crystal  system  theory  remark  log10 of the bimolecular rate constant in cm³/(molecule·s) at 100 °C (high-pressure limit)  log10 of the bimolecular rate constant in cm³/(molecule·s) at 200 °C (high-pressure limit)  log10 of the bimolecular rate constant in cm³/(molecule·s) at 300 °C (high-pressure limit)  log10 of the bimolecular rate constant in cm³/(molecule·s) at 400 °C (high-pressure limit)
gas-phase abstraction MoHCp(CO)3 + Cl → MoCp(CO)3 + HCl  -  transition-state theory with Eckart tunneling on ωB97M-V//ωB97X-D3(BJ)  not checked against measurements; in ωB97M-V at 300 °C it's limited by collisions, so only an upper bound; overstated, as the saddle lies below the reactants  -9.4  -9.4  -9.3  -9.3
gas-phase formation of InHF₂ and GeH₃F from InF₃ and GeH₄ via ligand exchange  -  transition-state theory with Eckart tunneling on CCSD(T)//ωB97X-D3(BJ)  not checked against measurements; its basis overbinds saddles with such heavy atoms, so the barrier is probably too low  -15.2  -14.7  -14.3  -14.0
the gas-phase reaction MoH2Cp2 + SiF(OSiH3)3 → MoH2CpF + Si(OSiH3)3(cyclo[CHCHCHCHCH])  second reactant: a molecular model of a fluoride; surface modeled: silica  transition-state theory with Eckart tunneling on ωB97M-V//ωB97X-D3(BJ)  not checked against measurements  -45.9  -39.8  -35.8  -33.0
gas-phase formation of Mo(CH₃)₄F₂ and Al(CH₃)₂F from Mo(CH₃)₃F₃ and Al(CH₃)₃ via ligand exchange  -  transition-state theory with Eckart tunneling on ωB97M-V//ωB97X-D3(BJ)  not checked against measurements; in ωB97M-V at 300 °C it's limited by collisions, so only an upper bound; overstated, as the saddle lies below the reactants  -9.5  -9.5  -9.5  -9.8
the gas-phase ligand exchange GeCl3CH2CH3 + Zn(C2H5)2 → GeCl2(CH2CH3)2 + Zn(C2H5)Cl  -  transition-state theory with Eckart tunneling on r2SCAN-D4//ωB97X-D3(BJ)  not checked against measurements  -25.3  -23.4  -22.2  -21.3
gas-phase formation of MoClF₄ and BCl₂F from MoF₅ and BCl₃ via ligand exchange  -  transition-state theory with Eckart tunneling on PBE0-D3(BJ)//ωB97X-D3(BJ)  not checked against measurements; overstated, as the saddle lies below the reactants  -13.9  -14.1  -14.2  -14.3
gas-phase reaction HfCpCl3 + Si(NH2)(OSiH3)3 → Hf(NHSi(OSiH3)3)CpCl2 + HCl  second reactant: a molecular model of an amino group on oxide; surface modeled: silicon oxynitride  transition-state theory with Eckart tunneling on ωB97M-V//ωB97X-D3(BJ)  not checked against measurements; another of the model's groups binds in the highest saddle, which may lie too low  -23.6  -22.6  -21.9  -21.4
Ru(OH)₂Cl₂ + H₂O → Ru(OH)₃Cl + HCl (gas-phase protonolysis)  -  transition-state theory with Eckart tunneling on r2SCAN-D4//ωB97X-D3(BJ)  the same calculation in ωB97M-V missed its lab check on rates; overstated, as the saddle lies below the reactants  -12.7  -12.4  -12.4  -12.5
gas-phase formation of HfClF₃ and SiF(CH₃)₃ from HfF₄ and SiCl(CH₃)₃ via ligand exchange  -  transition-state theory with Eckart tunneling on PBE0-D3(BJ)//ωB97X-D3(BJ)  not checked against measurements  -19.7  -18.6  -17.8  -17.3
gas-phase protolysis B(CH3)3 + CH3C(O)OH → B(CH3)2(OC(CH3)(O)) + CH4  -  transition-state theory with Eckart tunneling on PW6B95-D3(BJ)//ωB97X-D3(BJ)  the same calculation in ωB97M-V missed its lab check on rates  -20.1  -19.2  -18.5  -17.9
Ta(OH)₂I₃ + H₂O → Ta(OH)₃I₂ + HI (gas-phase protonolysis)  -  transition-state theory with Eckart tunneling on r2SCAN-D4//ωB97X-D3(BJ)  the same calculation in ωB97M-V missed its lab check on rates; overstated, as the saddle lies below the reactants  -12.4  -12.8  -13.0  -13.1
gas-phase protolysis Pt(MeCp)(CH3)3 + CH3C(O)OH → Pt(CH3C(O)O)(MeCp)(CH3)2 + CH4  -  transition-state theory with Eckart tunneling on PBE0-D3(BJ)//ωB97X-D3(BJ)  the same calculation in ωB97M-V missed its lab check on rates  -30.6  -27.5  -25.4  -23.9
gas-phase protolysis of Ir(hfac)(CO)₂ by HCl to IrCl(CO)₂ + H(hfac)  Hhfac: hexafluoroacetylacetone (enol), hfac: hexafluoroacetylacetonate  transition-state theory with Eckart tunneling on PBE0-D3(BJ)//ωB97X-D3(BJ)  the same calculation in ωB97M-V missed its lab check on rates  -23.7  -21.4  -19.8  -18.7
the gas-phase oxidative addition Ru(cod)(CO)2 + CH3CH2I → Ru(C2H5)(cod)I(CO)2  cod: 1,5-cyclooctadiene  transition-state theory with Eckart tunneling on r2SCAN-D4//ωB97X-D3(BJ)  the same calculation in ωB97M-V missed its lab check on rates; may be far slower at low pressure; backside and radical paths weren't searched  -24.6  -22.8  -21.6  -20.8
the gas-phase abstraction Al(CH3)2Cl + F → Al(CH2)(CH3)Cl + HF  -  transition-state theory with Eckart tunneling on PW6B95-D3(BJ)//ωB97X-D3(BJ)  in ωB97M-V at 300 °C it's limited by collisions, so only an upper bound; overstated, as the saddle lies below the reactants; the pair may be trapped as a complex  -9.3  -9.2  -9.2  -9.1
Rh(CH₂CHCH₂)(CO)₂ + CH₃SH → Rh(CH₃S)(CO)₂ + CH₃CHCH₂ (gas-phase protonolysis)  -  transition-state theory with Eckart tunneling on ωB97M-V//ωB97X-D3(BJ)  this method missed its lab check on rates  -21.3  -20.0  -19.0  -18.4